Compound	System	Theory	Remark	Result
amorphous 5:1:3 indium-gallium-zinc oxide	O atom (bonded to 4 In; 3.47 Å from the defect) at an O vacancy (charge +2; the missing O was bonded to 2 In and 2 Zn; nearest metals Zn at 1.8 Å, Zn at 2.0 Å, In at 2.4 Å, In at 2.4 Å and Ga at 3.1 Å)	HSE06 on r²SCAN geometries	such values missed their lab check; a learned potential made the glass; includes a lasting rearrangement of the glass	¹⁷O quadrupolar coupling constant C_Q -3.92 MHz
amorphous In-Ga-Zn oxide (In:Ga:Zn = 2:3:1)	O atom (bonded to 1 In and 2 Ga; 2.94 Å from the defect) at an O vacancy holding two H (charge +2; as one H on metal and a hydroxyl; the missing O was bonded to 1 In and 2 Ga; nearest metals Ga at 1.9 Å, In at 2.1 Å, Ga at 2.5 Å, In at 3.1 Å and Ga at 3.5 Å)	LAK on r²SCAN geometries	such values missed their lab check; a learned potential made the glass	¹⁷O quadrupolar coupling constant C_Q 5.60 MHz
amorphous 4:1:1 indium-gallium-zinc oxide	O atom (bonded to 3 In and 1 Zn; 2.95 Å from the defect) at interstitial H (charge +1; as a hydroxyl; nearest metals In at 2.5 Å, In at 2.6 Å, In at 2.6 Å, In at 2.7 Å and Ga at 2.8 Å)	r2SCAN meta-GGA	such values missed their lab check; a learned potential made the glass	¹⁷O quadrupolar coupling constant C_Q -0.47 MHz; η_Q 0.55
amorphous oxide of In and Zn in the atomic ratio 2:1	O atom (bonded to 2 In and 2 Zn; 3.52 Å from the defect) at an O vacancy (charge 0; the missing O was bonded to 2 In and 1 Zn; nearest metals In at 1.5 Å, In at 1.9 Å, Zn at 2.1 Å, Zn at 3.6 Å and In at 3.6 Å)	r2SCAN meta-GGA	such values missed their lab check; a learned potential made the glass; includes a lasting rearrangement of the glass	¹⁷O quadrupolar coupling constant C_Q 3.48 MHz; η_Q 0.75
amorphous 2:1:2 indium-gallium-zinc oxide	O atom (bonded to 1 In, 1 Ga and 1 Zn; 3.58 Å from the defect) at interstitial H (charge -1; as a hydroxyl; nearest metals In at 2.6 Å, In at 2.7 Å, Ga at 2.7 Å, In at 2.8 Å and In at 3.0 Å)	LAK on r²SCAN geometries	such values missed their lab check; a learned potential made the glass; it may ionize in a larger cell; metals trap two of the electrons, and in HSE06 such forms are almost never as stable as charge +1; includes a lasting rearrangement of the glass	¹⁷O quadrupolar coupling constant C_Q 5.56 MHz
amorphous In-Ga-Zn oxide (In:Ga:Zn = 3:1:1)	O atom (bonded to 1 In, 1 Ga and 1 Zn; 2.79 Å from the defect) at an O vacancy (charge 0; the missing O was bonded to 2 In and 2 Zn; nearest metals In at 1.6 Å, In at 1.8 Å, Zn at 2.3 Å, Zn at 2.5 Å and Zn at 3.2 Å)	LAK on r²SCAN geometries	such values missed their lab check; a learned potential made the glass; includes a lasting rearrangement of the glass	¹⁷O quadrupolar coupling constant C_Q 5.06 MHz
amorphous oxide of Ga and Zn in the atomic ratio 1:1	O atom (bonded to 2 Ga and 1 Zn; 3.52 Å from the defect) at interstitial H (charge +1; as a hydroxyl; nearest metals Zn at 2.4 Å, Zn at 2.4 Å, Zn at 2.6 Å, Ga at 2.7 Å and Zn at 2.7 Å)	HSE06 on r²SCAN geometries	such values missed their lab check; a learned potential made the glass; includes a lasting rearrangement of the glass	¹⁷O quadrupolar coupling constant C_Q 6.09 MHz
amorphous oxide of In and Ga in the atomic ratio 3:1	O atom (bonded to 4 In; 2.28 Å from the defect) at an O vacancy (charge +2; the missing O was bonded to 4 In; nearest metals In at 2.1 Å, In at 2.2 Å, In at 2.4 Å, In at 2.6 Å and In at 3.5 Å)	r2SCAN meta-GGA	such values missed their lab check; a learned potential made the glass; the structure isn't a minimum in HSE06	¹⁷O quadrupolar coupling constant C_Q 3.16 MHz; η_Q 0.19
amorphous 1:3:2 indium-gallium-zinc oxide	O atom (bonded to 2 Ga and 1 Zn; 2.62 Å from the defect) at interstitial H (charge -1; as H on metal; nearest metals Ga at 1.8 Å, Zn at 1.8 Å, Zn at 2.8 Å, In at 2.9 Å and Ga at 3.1 Å)	LAK on r²SCAN geometries	such values missed their lab check; a learned potential made the glass; usually not the lowest form at this charge	¹⁷O quadrupolar coupling constant C_Q 4.30 MHz
amorphous 10:1:1 indium-gallium-zinc oxide	O atom (bonded to 3 In at 2.07 to 2.15 Å), defect-free, melt-quenched sample 6	LAK on r²SCAN geometries	such values missed their lab check; a learned potential made the glass	¹⁷O quadrupolar coupling constant C_Q 2.61 MHz
amorphous 1:1:2 indium-gallium-zinc oxide	O atom (bonded to 2 Ga and 1 Zn; 2.79 Å from the defect) at an O vacancy holding one H (charge -1; as H on metal; the missing O was bonded to 2 Ga and 1 Zn; nearest metals Ga at 1.5 Å, Ga at 1.7 Å, Zn at 2.1 Å, Zn at 3.2 Å and Zn at 3.4 Å)	r2SCAN meta-GGA	such values missed their lab check; a learned potential made the glass; metals trap two of the electrons, and in HSE06 such forms are almost never as stable as charge +1	¹⁷O quadrupolar coupling constant C_Q 5.04 MHz; η_Q 0.43
amorphous Ga-Zn oxide (Ga:Zn = 2:1)	O atom (bonded to 3 Ga; 2.63 Å from the defect) at an O vacancy with one H 3.6 Å away (charge -1; as H on metal; the missing O was bonded to 2 Ga and 1 Zn; the metals nearest to the vacant site are Ga at 1.5 Å, Ga at 1.6 Å, Zn at 2.1 Å, Ga at 3.2 Å and Ga at 3.2 Å)	r2SCAN meta-GGA	such values missed their lab check; a learned potential made the glass; metals trap two of the electrons; includes a lasting rearrangement of the glass	¹⁷O quadrupolar coupling constant C_Q 4.85 MHz; η_Q 0.59
amorphous In-Ga oxide (In:Ga = 1:1)	O atom (bonded to 1 In and 2 Ga at 1.83 to 2.10 Å), defect-free, quenched sample 7	r²SCAN with semicore states	such values missed their lab check; a learned potential made the glass	¹⁷O quadrupolar coupling constant C_Q 5.12 MHz
amorphous oxide of In and Ga in the atomic ratio 1:5	O atom (bonded to 3 Ga; 3.69 Å from the defect) at an O vacancy holding one H (charge -1; as H on metal; the missing O was bonded to 1 In and 2 Ga; nearest metals Ga at 1.7 Å, In at 1.9 Å, Ga at 2.1 Å, Ga at 3.1 Å and Ga at 3.6 Å)	r2SCAN meta-GGA	such values missed their lab check; a learned potential made the glass; metals trap two of the electrons, and in HSE06 such forms are almost never as stable as charge +1	¹⁷O quadrupolar coupling constant C_Q 4.93 MHz; η_Q 0.42
amorphous In-Zn oxide (In:Zn = 1:3)	O atom (bonded to 1 In and 3 Zn; to 2 In and 2 Zn without the defect; 3.20 Å from the defect) at an O vacancy holding one H (charge +1; as H on metal; the missing O was bonded to 1 In and 3 Zn; nearest metals Zn at 2.0 Å, Zn at 2.1 Å, In at 2.4 Å, Zn at 2.8 Å and Zn at 3.4 Å)	r2SCAN meta-GGA	such values missed their lab check; a learned potential made the glass	¹⁷O quadrupolar coupling constant C_Q -1.64 MHz; η_Q 0.38
amorphous oxide of Ga and Zn in the atomic ratio 5:1	O atom (neighbours Ga at 1.87 Å (which has 4 O), Ga at 1.88 Å (5 O), Ga at 1.89 Å (4 O); 2.45 Å from the defect) at an O vacancy (charge 0; the missing O was bonded to 2 Ga and 1 Zn; nearest metals Ga at 1.3 Å, Zn at 1.8 Å, Ga at 2.4 Å, Ga at 2.9 Å and Zn at 3.5 Å)	r2SCAN meta-GGA	such values missed their lab check; a learned potential made the glass	¹⁷O quadrupolar coupling constant C_Q 5.05 MHz; η_Q 0.52
amorphous Ga-Zn oxide (Ga:Zn = 1:2)	O atom (bonded to 2 Ga and 1 Zn; to 3 Ga without the defect; 1.51 Å from the defect) at an O vacancy (charge +2; the missing O was bonded to 1 Ga and 2 Zn; nearest metals Zn at 1.8 Å, Ga at 1.9 Å, Zn at 2.2 Å, Ga at 3.1 Å and Zn at 3.4 Å)	r2SCAN meta-GGA	such values missed their lab check; a learned potential made the glass; includes a lasting rearrangement of the glass	¹⁷O quadrupolar coupling constant C_Q 5.90 MHz; η_Q 0.40
amorphous In-Ga oxide (In:Ga = 1:2)	O atom (bonded to 1 In and 2 Ga; 1.64 Å from the defect) at interstitial H (charge +1; as a hydroxyl; nearest metals Ga at 2.2 Å, Ga at 2.4 Å, Ga at 2.5 Å, In at 2.9 Å and Ga at 3.3 Å)	HSE06 on r²SCAN geometries	such values missed their lab check; a learned potential made the glass; the sign means little, as η is near 1	¹⁷O quadrupolar coupling constant C_Q 3.76 MHz
amorphous 1:3:6 indium-gallium-zinc oxide	O atom (bonded to 1 Ga and 3 Zn; 3.00 Å from the defect) at an O vacancy holding one H (charge +1; as H on metal; the missing O was bonded to 1 Ga and 2 Zn; nearest metals Zn at 1.8 Å, Ga at 1.8 Å, Ga at 2.8 Å, Zn at 2.9 Å and Zn at 3.4 Å)	r2SCAN meta-GGA	such values missed their lab check; a learned potential made the glass; the sign means little, as η is near 1	¹⁷O quadrupolar coupling constant C_Q -3.15 MHz; η_Q 0.94
amorphous 1:1:4 indium-gallium-zinc oxide	O atom (bonded to 2 In and 2 Zn; 3.98 Å from the defect) at interstitial H (charge -1; as H on metal; nearest metals Zn at 1.8 Å, Ga at 1.8 Å, Zn at 2.2 Å, Zn at 2.5 Å and Zn at 2.7 Å)	LAK on r²SCAN geometries	such values missed their lab check; a learned potential made the glass; usually not the lowest form at this charge	¹⁷O quadrupolar coupling constant C_Q 2.26 MHz
amorphous Ga₂O₃	O atom (bonded to 3 Ga; 2.78 Å from the defect) at an O vacancy holding two H (charge +2; as one H on metal and a hydroxyl; the missing O was bonded to 3 Ga; nearest metals Ga at 1.7 Å, Ga at 2.1 Å, Ga at 2.9 Å, Ga at 3.3 Å and Ga at 3.4 Å)	HSE06 on r²SCAN geometries	such values missed their lab check; a learned potential made the glass	¹⁷O quadrupolar coupling constant C_Q 6.37 MHz
amorphous InGaZnO4	O atom (bonded to 1 In, 2 Ga and 1 Zn; 2.81 Å from the defect) at an O vacancy holding one H (charge -1; as H on metal; the missing O was bonded to 1 In, 1 Ga and 1 Zn; nearest metals Ga at 1.7 Å, Zn at 1.7 Å, In at 2.4 Å, Ga at 2.6 Å and In at 2.9 Å)	r2SCAN meta-GGA	such values missed their lab check; a learned potential made the glass; it may ionize in a larger cell; metals trap two of the electrons, and in HSE06 such forms are almost never as stable as charge +1; the sign means little, as η is near 1	¹⁷O quadrupolar coupling constant C_Q 3.29 MHz; η_Q 0.90
amorphous In₂O₃	O atom (bonded to 3 In at 2.04 to 2.16 Å), defect-free, melt-quenched sample 5	LAK on r²SCAN geometries	such values missed their lab check; a learned potential made the glass	¹⁷O quadrupolar coupling constant C_Q 1.74 MHz
amorphous Ga-Zn oxide (Ga:Zn = 1:5)	O atom (bonded to 4 Zn; 3.11 Å from the defect) at an O vacancy holding two H (charge +2; as one H on metal and a hydroxyl; the missing O was bonded to 4 Zn; nearest metals Zn at 1.9 Å, Zn at 2.0 Å, Zn at 2.4 Å, Zn at 2.7 Å and Zn at 3.5 Å)	LAK on r²SCAN geometries	such values missed their lab check; a learned potential made the glass; the sign means little, as η is near 1	¹⁷O quadrupolar coupling constant C_Q 1.35 MHz